Calculated properties

We ran rev-vdW-DF2 on CH3CH2CH2CH3* → CH3CH2CH2CH2* + H* on Ni(111) and found that its stretched C-H bond length in the TS geometry (bond breaking) is 1.62 Å, its abs(ν_imag) at the TS, rigid slab is 855 1/cm, its q_Bader(ads) at the TS is -0.12 e and its ΔE_ZPE‡ for the forward reaction is -0.15 eV.
When the reaction CH2CHCHC* → CHCHCHC* + H* on Mo(110) is calculated with rev-vdW-DF2, the stretched C-H bond length in the TS geometry (bond breaking) is 1.55 Å, the abs(ν_imag) at the TS, rigid slab is 1013 1/cm, the q_Bader(ads) at the TS is -1.69 e and the ΔE_ZPE‡ for the forward reaction is -0.13 eV.
When the reaction Ru(dmpd)* + O* → Ru(CH3C(CH)CHC(CH2)CH3)* + OH* on Ru(10-15) (dmpd: 2,4-dimethylpentadienyl) is calculated with rev-vdW-DF2, the stretched C-H bond length in the TS geometry (bond breaking) is 1.47 Å, the H-O separation at the saddle point for the nascent bond is 1.19 Å, the abs(ν_imag) at the TS, rigid slab is 1379 1/cm, the q_Bader(ads) at the TS is -0.93 e and the ΔE_ZPE‡ for the forward reaction is -0.18 eV.
When the reaction (MeCp)* + O* → cyclo[C(CH2)CHCHCHCH]* + OH* on Ir(111) is calculated with rev-vdW-DF2 (remark: the barrier may be too low, as DFT didn't follow the whole path), the stretched C-H bond length in the TS geometry (bond breaking) is 1.46 Å, the H-O separation at the saddle point for the nascent bond is 1.13 Å, the abs(ν_imag) at the TS, rigid slab is 728 1/cm, the q_Bader(ads) at the TS is -0.68 e and the ΔE_ZPE‡ for the forward reaction is -0.15 eV.
When the reaction Rh(EtCp)(cod)* + O* → Rh(cyclo[CCH2CH2CHCHCH2CH2CH])(EtCp)* + OH* on Rh(211) (cod: 1,5-cyclooctadiene) is calculated with rev-vdW-DF2 (remark: the barrier may be far too high, as the path may not begin at the reactant's lowest pose), the stretched C-H bond length in the TS geometry (bond breaking) is 1.30 Å, the H-O separation at the saddle point for the nascent bond is 1.34 Å, the abs(ν_imag) at the TS, rigid slab is 1246 1/cm, the q_Bader(ads) at the TS is -0.82 e and the ΔE_ZPE‡ for the forward reaction is -0.18 eV.
When CH3CH(CH3)NC(CH2)NC(CH3)CH3* → CH3CH(CH2)NC(CH2)NC(CH3)CH3* + H* on Ni/Si-terminated NiSi(111) is calculated with rev-vdW-DF2, the stretched C-H bond length in the TS geometry (bond breaking) is 1.70 Å, the abs(ν_imag) at the TS, rigid slab is 974 1/cm, the q_Bader(ads) at the TS is -2.19 e and the ΔE_ZPE‡ for the forward reaction is -0.17 eV.
When CH3N(CH)CH3* → CH3N(CH)CH2* + H* on Cu(111) is calculated with rev-vdW-DF2, the stretched C-H bond length in the TS geometry (bond breaking) is 1.81 Å, the abs(ν_imag) at the TS, rigid slab is 721 1/cm, the q_Bader(ads) at the TS is -0.33 e and the ΔE_ZPE‡ for the forward reaction is -0.19 eV.
We ran rev-vdW-DF2 on the CHCHCHCHC + O → CCHCHCHC + OH reaction with all species adsorbed on Co(0001) (remark: the program warned about an electronic state) and found that its stretched C-H bond length in the TS geometry (bond breaking) is 1.41 Å, its H-O separation at the saddle point for the nascent bond is 1.30 Å, its abs(ν_imag) at the TS, rigid slab is 1509 1/cm, its q_Bader(ads) at the TS is -1.69 e and its ΔE_ZPE‡ for the forward reaction is -0.12 eV.
When CH3CCH2* → CH2CCH2* + H* on Al/Ir-terminated IrAl(110) is calculated with rev-vdW-DF2, the stretched C-H bond length in the TS geometry (bond breaking) is 1.46 Å, the abs(ν_imag) at the TS, rigid slab is 654 1/cm, the q_Bader(ads) at the TS is -0.78 e and the ΔE_ZPE‡ for the forward reaction is -0.12 eV.
When CH3N* → CH2N* + H* on Hf/N-terminated HfN(100) is calculated with rev-vdW-DF2 (remark: the program warned about an electronic state), the stretched C-H bond length in the TS geometry (bond breaking) is 1.66 Å, the abs(ν_imag) at the TS, rigid slab is 564 1/cm, the q_Bader(ads) at the TS is -1.11 e and the ΔE_ZPE‡ for the forward reaction is -0.16 eV.
When hydrogen atom transfer from adsorbed cyclo[CH2CH2CHCHCH] to the Co/Si-terminated CoSi(100) surface to leave adsorbed cyclopentadiene is calculated with rev-vdW-DF2, the stretched C-H bond length in the TS geometry (bond breaking) is 1.53 Å, the abs(ν_imag) at the TS, rigid slab is 747 1/cm, the q_Bader(ads) at the TS is -0.72 e and the ΔE_ZPE‡ for the forward reaction is -0.16 eV.
We ran rev-vdW-DF2 on the elementary step CHNH2* + * → CNH2* + H* on TaSi2(10-12) with Si termination (remark: the surface itself rearranges) and found that its stretched C-H bond length in the TS geometry (bond breaking) is 1.61 Å, its abs(ν_imag) at the TS, rigid slab is 1091 1/cm, its q_Bader(ads) at the TS is -1.27 e and its ΔE_ZPE‡ for the forward reaction is -0.15 eV.
We ran rev-vdW-DF2 on the reaction CH2C(CH)O* + O* → CH2C(C)O* + OH* on Pt(111) and found that its stretched C-H bond length in the TS geometry (bond breaking) is 1.36 Å, its H-O separation at the saddle point for the nascent bond is 1.26 Å, its abs(ν_imag) at the TS, rigid slab is 1483 1/cm, its q_Bader(ads) at the TS is -0.68 e and its ΔE_ZPE‡ for the forward reaction is -0.16 eV.
When the decomposition CH3CH(CH3)NCHCHNC(CH2)CH3* → CH3CH(CH3)NCHCNC(CH2)CH3* + H* over Ni-terminated δ-Ni2Si(100), indexed with b < a < c is calculated with rev-vdW-DF2, the stretched C-H bond length in the TS geometry (bond breaking) is 1.50 Å, the abs(ν_imag) at the TS, rigid slab is 733 1/cm, the q_Bader(ads) at the TS is -0.32 e and the ΔE_ZPE‡ for the forward reaction is -0.16 eV.
We ran rev-vdW-DF2 on the CHCHCHCHCH + O → CHCHCHCHC + OH reaction with all species adsorbed on W(110) and found that its stretched C-H bond length in the TS geometry (bond breaking) is 1.57 Å, its H-O separation at the saddle point for the nascent bond is 1.21 Å, its abs(ν_imag) at the TS, rigid slab is 1323 1/cm, its q_Bader(ads) at the TS is -2.83 e and its ΔE_ZPE‡ for the forward reaction is -0.10 eV.
When hydrogen transfer from N(CH3)2* to the Sc/Si-terminated ScSi(010) surface (c < a < b axis convention) to give CH3NCH2* and H* is calculated with rev-vdW-DF2, the stretched C-H bond length in the TS geometry (bond breaking) is 1.92 Å, the abs(ν_imag) at the TS, rigid slab is 599 1/cm, the q_Bader(ads) at the TS is -0.89 e and the ΔE_ZPE‡ for the forward reaction is -0.19 eV.
When the reaction Mo(C6H6)2* → Mo(cyclo[CCHCHCHCHCH])(C6H6)* + H* on Si-terminated Mo3Si(110) is calculated with rev-vdW-DF2 (remark: the barrier may be too low, as DFT didn't follow the whole path), the stretched C-H bond length in the TS geometry (bond breaking) is 1.49 Å, the abs(ν_imag) at the TS, rigid slab is 559 1/cm, the q_Bader(ads) at the TS is 0.14 e and the ΔE_ZPE‡ for the forward reaction is -0.13 eV.
When splitting of chemisorbed CH3CHCH2 into adsorbed CH2CHCH2 and a hydrogen adatom on Al-terminated θ-CuAl2(001) is calculated with rev-vdW-DF2, the stretched C-H bond length in the TS geometry (bond breaking) is 1.71 Å, the abs(ν_imag) at the TS, rigid slab is 682 1/cm, the q_Bader(ads) at the TS is -1.44 e and the ΔE_ZPE‡ for the forward reaction is -0.18 eV.
When the CH3CHCH* ⟶ CH3CCH* + H* dissociation on the mixed Ru/Si-terminated (110) facet of RuSi (CsCl type) is calculated with rev-vdW-DF2, the stretched C-H bond length in the TS geometry (bond breaking) is 1.60 Å, the abs(ν_imag) at the TS, rigid slab is 613 1/cm, the q_Bader(ads) at the TS is -0.94 e and the ΔE_ZPE‡ for the forward reaction is -0.12 eV.